formula, space group, case, functional, remark, isotropic ⁵⁵Mn hyperfine coupling a [MHz], axial ⁵⁵Mn hyperfine coupling b (A∥ = a + 2b) [MHz]
diamond cubic Si, "Fd-3m, cubic", "complex formed by gold at a substitutional site and manganese in an interstitial position (Au_Si–Mn_i), charge -1, spin 5/2, about C3v symmetry, nucleus: Mn with 9 Si at 2.50 to 2.76 Å and 1 Au at 2.52 Å, part of the defect and with the most spin", PBEsol on HSE06 geometries, "transition-metal guests' couplings missed their lab check; not a gapped ground state in this method; sensitive to the k-mesh; rough, as it's sensitive to the k-mesh; the orbital term is left out, and may be large", -4.81, -5.07
zinc-blende Si0.5Ge0.5, "F-43m, cubic", "manganese in an interstitial position (Mn_i), an ordered alloy, charge 0, spin 3/2, about C3v symmetry, nucleus: Mn with 4 Si at 2.43 to 2.53 Å and 6 Ge at 2.77 to 2.86 Å, part of the defect and with the most spin", r²SCAN on HSE06 geometries, "transition-metal guests' couplings missed their lab check; the ground state is unsure; the orbital term is left out, and may be large", -79.5, 10.3
HfSiO4, I41/amd, "Mn on Hf's site, charge +2, spin 5/2, about Cs symmetry, nucleus: Mn with 6 O at 1.85 to 2.07 Å, part of the defect and with the most spin", DD-PBE0 on HSE06 geometries, "transition-metal guests' couplings missed their lab check; the orbital term is left out, and may be large", -86.0, 1.74
wurtzite GaN, P63mc, "In on Ga's site next to Mn on Ga's site, charge 0, spin 2, about Cs symmetry, nucleus: Mn with 4 N at 1.92 to 2.03 Å, part of the defect and with the most spin", PBEsol on HSE06 geometries, "transition-metal guests' couplings missed their lab check; the orbital term is left out, and may be large", -83.5, 18.5
monoclinic ZrO2, "P21/c, monoclinic", "manganese-on-zirconium substitution (Mn_Zr), charge 0, spin 3/2, about C1 symmetry, nucleus: Mn with 6 O at 1.84 to 2.16 Å, part of the defect and with the most spin", r²SCAN on HSE06 geometries, "transition-metal guests' couplings missed their lab check; the orbital term is left out, and may be large", -109, 4.52
β-Ga2O3, "C2/m, monoclinic", "manganese-on-gallium substitution (Mn_Ga), charge -1, spin 5/2, on the Ga site with 6 O at a mean 2.00 Å, about Cs symmetry, nucleus: Mn with 6 O at 2.06 to 2.25 Å, part of the defect and with the most spin", r²SCAN on HSE06 geometries, "transition-metal guests' couplings missed their lab check; the orbital term is left out, and may be large", -130, -0.89